Al₃Ga₃S₆TeSe₂ [Cm] by r2SCAN (remark: doubtful) => electron band mass 0.28 m₀
YInSe₃ [P2₁/m] by PBEsol => electron band mass 0.22 m₀
BaMnF₆ [R-3m] by r2SCAN (remark: doubtful) => electron band mass 2.29 m₀
AsSeCl [P21/m] by LDA => electron band mass 0.56 m₀
ordered BiSbS₁.₅Te₁.₅ [Pm], two-dimensional crystal, 1 monolayer by r2SCAN+D3(BJ)+SOC => electron band mass 0.22 m₀
In₂CdGeSe₄ [I-42m] by rMS-RPBEl (remark: doubtful: the gap is so narrow that the bands may be inverted) => electron band mass 0.40 m₀
Rb₂PoBr₆ [Fm-3m] by TASK => electron band mass 0.62 m₀
CdI2 [R-3m], sheet, 2 layers by r2SCAN+D3(BJ) => electron band mass 0.46 m₀
BaCaTi2O6 [P4mm] by vdW-DF-cx (remark: doubtful) => electron band mass 0.59 m₀
Ga4AlP3As2 [F222] by SG4 => electron band mass 0.31 m₀
LaYMo₂N₆ [Pm] by PBEsol => electron band mass 0.81 m₀
Hf₂ZrS₃Se₃ [R3] by TASK => electron band mass 0.62 m₀
NaSrAs [F-43m] by rVV10 => electron band mass 0.16 m₀
CdMgZn4O6 [Cm] by r2SCAN => electron band mass 0.21 m₀
Ga₃SiCPN₂ [Pm] by PBEsol => electron band mass 0.25 m₀
K2SnSeTe [P21/m] by r2SCAN-L => electron band mass 0.39 m₀
HgAlGaTe2Se2 [P1] by HSE06 => electron band mass 0.16 m₀
CsHg₂TlTeSe₃ [P1] by r2SCAN => electron band mass 0.34 m₀
KAuCl₂ [P6₃/mmc] by PBEsol => electron band mass 0.71 m₀
Cd₅HgS₃Te₃ [Cm] by optPBE-vdW (remark: doubtful: the gap is so narrow that the bands may be inverted) => electron band mass 0.05 m₀
ordered CdGa₄Sb₄Te₀.₅S₀.₅ [Pm] by r2SCAN => electron band mass 0.03 m₀
K₂TeBr₄I₂ [C2/m] by r2SCAN+SOC (remark: doubtful) => electron band mass 0.81 m₀
MgHgZnS₃ [Imm2] by mTASK => electron band mass 0.27 m₀
MoTe2 [P-6m2], sheet, 1 layer by LDA => electron band mass 0.53 m₀